Computed values

formula, symmetry, case, functional, remark, result
"transfer of one hydrogen atom from AlH(CH3)2* to the surface, leaving Al(CH3)2*, on I-modified Al3Sc(111) (Al/Sc-terminated, 5.2 preadsorbed I/nm²)", -, supercell area of 1.16 nm², RPBE//rev-vdW-DF2, it binds differently on the clean surface, "energy of the transition state less that on the clean surface, both relative to the gas 0.82 eV"
theta-Al2O3, C2/m, "Mg on Al's site next to Mg on Al's site, charge 0, spin 1, on the Al site with 6 O at a mean 1.93 Å and the Al site with 6 O at a mean 1.93 Å, about Ci symmetry, nucleus: Al with 4 O at 1.73 to 1.82 Å, 1.82 Å from the atom with the most spin, mean of 2 alike", DD-PBE0 on HSE06 geometries, the isotropic part lacks core polarization, isotropic ²⁷Al hyperfine coupling a -11.9 MHz; axial ²⁷Al hyperfine coupling b (A∥ = a + 2b) 0.79 MHz
gas-phase dissociative electron attachment e⁻ + CrO2H(NMe2) → Cr(O)H(NMe2)⁻ + O, -, -, ωB97M-V//ωB97X-D3(BJ), "not checked against measurements; unsure, as CCSD(T) disagrees; the double hybrid and the other functionals disagree", thermochemical threshold energy at 0 K 3.20 eV
sinoite (disilicon dinitride oxide), -, "vanadium on the silicon site, M_tot = 1 μ_B at q = 0, M_tot = 2 μ_B at q = -1", hybrid DFT (HSE06), such energies were too low in their lab check, vertical emission energy if radiative (electron capture at charge 0) 2.37 eV; vertical photoionization energy (electron release from charge -1) 4.25 eV; vertical emission energy if radiative (hole capture at charge -1) 2.34 eV; vertical photoionization energy (hole release from charge 0) 4.23 eV
"NH2/NH-terminated β-Si3N4(0001) (6.0 and 6.0 nm⁻², respectively)", -, "reaction N-SiHCl2* + H → N-SiCl2* + H2 (hydrogen abstraction by a radical; following N-H* + SiHCl3 → N-SiHCl2* + HCl; the grafted Si is bonded to one NH of the surface), cell area 1.50 nm²", HSE06-D3(BJ)//r2SCAN+rVV10, not checked against measurements, "reaction energy (from the separated reactants to the separated products) -0.59 eV; reaction energy (from the separated reactants to the adsorbed products, before desorption) -0.66 eV; desorption energy of the gaseous product 0.07 eV"
"SrTiO3(001) (tetragonal, TiO2-terminated), starting from the bare surface, with 7.4 O per square nanometre exchanged for 2 Cl apiece", -, "removal of one surface atom as TiCl4(g), 1.21 nm² supercell", r2SCAN+rVV10, "not checked against measurements; a rebuilt layer, which a real surface needn't reach; an upper bound", "removal energy (at the easiest site found, with any ligands taken from the surface) 1.87 eV"
"indium gallium oxide (amorphous, 1 In per 5 Ga)", -, "Ga atom (with a share of the trapped electrons; neighbours O at 1.86, 1.89 and 1.90 Å; nearest metal In at 2.62 Å; 4.11 Å from the defect) at interstitial H (charge -1; as a hydroxyl; nearest metals Ga at 2.3 Å, Ga at 2.7 Å, Ga at 2.7 Å, Ga at 2.7 Å and In at 2.8 Å)", DFT (r2SCAN), "such values missed their lab check; a learned potential made the glass; metals trap two of the electrons, and in HSE06 such forms are almost never as stable as charge +1; includes a lasting rearrangement of the glass", quadrupole coupling C_Q of ⁷¹Ga 13.2 MHz; field-gradient asymmetry η 0.82
the aqueous cleavage of the Si-N bond of Si(NH2)2(OH)-NHSiH3 (a cluster model of silicon nitride) by H3PO4 with H3O⁺, -, "3 further explicit waters, etchant at 1 mol/L, its parts already together, associative path", PBE0-D3(BJ)/SMD//B3LYP-D4, this method missed its lab check, "Gibbs energy of the reactant complex relative to the separated reactants (25 °C) -35.7 kJ/mol; Gibbs energy of the first transition state relative to the separated reactants (Si-O forms, 25 °C) -27.5 kJ/mol; Gibbs energy of the second transition state relative to the separated reactants (H transfer, 25 °C) -51.2 kJ/mol; Gibbs energy of the second intermediate relative to the separated reactants (adduct, 25 °C) -65.8 kJ/mol; Gibbs energy of the third transition state relative to the separated reactants (H transfer, 25 °C) -55.2 kJ/mol"